Formula & Space group & Case & Method & Remark & Result \\
\hline
Ta3MoW4 & P4/mmm & - & PET-OMAD-S (machine-learned potential) & - & B_0 244 GPa \\
Ba2SrCa & Cmmm & - & r²SCAN & - & electron-phonon resistivity at 300 K 49.1 μΩ cm \\
tetragonal Hf-Ni-Ag compound HfNiAg & I4mm & - & HSE06 & doubtful: it includes the strain energy of another functional's geometry & formation energy per atom -0.22 eV/atom \\
monoclinic TeSe2 & C2 & -1.6% uniaxial strain along [010] & optB86b-vdW & doubtful: it relaxed to a cell whose proportions differ from the given one's by over 8% & calculated minimum direct energy gap 0.226 eV \\